Simulation summary

r2SCAN+rVV10 run on shorted TiN/PbTiO3/TiN ferroelectric capacitor (tetragonal P4mm film, all layers (001)-oriented), 17 cation planes thick, ending in TiO2, rock-salt TiN strained to fit the film, abrupt single-domain model (remark: not checked against measurements) finished: average out-of-plane polar cation–anion displacement in the bulk = 0.41 Å
r2SCAN+rVV10 run on NiAl/AlN/NiAl stack in short circuit ((0001)-oriented wurtzite film, Ni-terminated (001) electrodes), 8 cation planes thick, CsCl-type NiAl strained to fit the film, abrupt single-domain model (remark: not checked against measurements) finished: average out-of-plane polar cation–anion displacement in the bulk = 0.59 Å
r2SCAN+rVV10 run on polar Pca2_1 ZrO2(111) slab between the (0001) faces of two ruthenium electrodes shorted together, 4 cation planes thick, hcp Ru strained to fit the film, abrupt single-domain model, polarization counted from cubic fluorite (remark: not checked against measurements) finished: average out-of-plane polar cation–anion displacement in the bulk = 0.17 Å
r2SCAN+rVV10 run on Al(111)/w-Al0.67Sc0.33N(0001)/Al(111) capacitor in short circuit, 8 cation planes thick, ordered alloy with zigzag chains of the rarer cation, fcc Al strained to fit the film, abrupt single-domain model, with 1 N removed and 1 O added for each outermost cation at its top interface, polarized toward the top interface (remark: not checked against measurements) finished: average out-of-plane polar cation–anion displacement in the bulk = 0.50 Å
r2SCAN+rVV10 run on RuAl/Al0.67Sc0.33N/RuAl stack in short circuit ((0001)-oriented wurtzite film, Al-terminated (001) electrodes), 8 cation planes thick, ordered alloy with zigzag chains of the rarer cation, CsCl-type RuAl strained to fit the film, abrupt single-domain model (remark: not checked against measurements) finished: average out-of-plane polar cation–anion displacement in the bulk = 0.50 Å
r2SCAN+rVV10 run on a shorted capacitor of tetragonal (P4mm) PbZr0.5Ti0.5O3 (001) between Ag(001) electrodes, 17 cation planes thick, ending in PbO, ordered alloy, fcc Ag strained to fit the film, single domain (remark: not checked against measurements) finished: average out-of-plane polar cation–anion displacement in the bulk = 0.42 Å
r2SCAN+rVV10 run on a shorted capacitor of wurtzite Al0.67Sc0.33N (0001) between V(001) electrodes, 8 cation planes thick, ordered alloy with zigzag chains of the rarer cation, bcc V strained to fit the film, single domain (remark: not checked against measurements) finished: average out-of-plane polar cation–anion displacement in the bulk = 0.50 Å
r2SCAN+rVV10 run on CoSi2/AlN/CoSi2 stack in short circuit ((0001)-oriented wurtzite film, Si-terminated (001) electrodes), 8 cation planes thick, fluorite-type CoSi2 strained to fit the film, abrupt single-domain model (remark: not checked against measurements) finished: average out-of-plane polar cation–anion displacement in the bulk = 0.59 Å
r2SCAN+rVV10 run on short-circuited SrNbO3(001)/wurtzite AlN(0001)/SrNbO3(001) capacitor with NbO2-terminated electrodes, 8 cation planes thick, cubic perovskite SrNbO3 strained to fit the film, abrupt single-domain model (remark: not checked against measurements) finished: average out-of-plane polar cation–anion displacement in the bulk = 0.59 Å
r2SCAN+rVV10 run on a shorted capacitor of tetragonal (P4mm) BaTiO3 (001) between Ru-ended RuAl(001) electrodes, 17 cation planes thick, ending in BaO, CsCl-type RuAl strained to fit the film, abrupt single-domain model (remark: not checked against measurements) finished: average out-of-plane polar cation–anion displacement in the bulk = 0.14 Å
r2SCAN+rVV10 run on KNbO3(001) thin-film capacitor (polar tetragonal P4mm phase) with Ru-terminated RuAl(001) electrodes at zero bias (short circuit), 17 cation planes thick, ending in NbO2, CsCl-type RuAl strained to fit the film, abrupt single-domain model (remark: not checked against measurements) finished: average out-of-plane polar cation–anion displacement in the bulk = 0.14 Å
r2SCAN+rVV10 run on polar orthorhombic Hf0.5Zr0.5O2(111) thin film (space group Pca2_1) with vanadium (111) top and bottom electrodes shorted together, 6 cation planes thick, ordered alloy, bcc V strained to fit the film, abrupt single-domain model, polarization counted from cubic fluorite (remark: not checked against measurements) finished: average out-of-plane polar cation–anion displacement in the bulk = 0.17 Å